NiW4S8 (P63mc, #186); r2SCAN; magnetic moment: 0.00 μB per atom
Ba12Lu23AuO48 (P1, #1); r2SCAN; magnetic moment: 0.00 μB per atom
lanthanum orthoniobate (LaNbO4) (Pnma, #62); r2SCAN+rVV10; magnetic moment: 0.00 μB per atom
LaMoSbO6 (P-421m, #113); r2SCAN; magnetic moment: 0.00 μB per atom